Calculations on the reaction Ta(NH3)Cp(CO)2* → Ta(NH3)Cp(CO)* + CO* on N-terminated ε-TaN(10-11) with rev-vdW-DF2 (remark: the barrier may be far too high, as the path may not begin at the reactant's lowest pose; an earlier saddle may be higher) yield a breaking Ta-O bond distance at the TS of 2.57 Å, a magnitude of the TS imaginary frequency with the slab atoms held fixed of 76 cm^-1, a net atomic Bader charges summed over the adsorbate in the transition state of -1.27 e and a zero-point vibrational energy correction to the forward reaction barrier of -0.10 eV.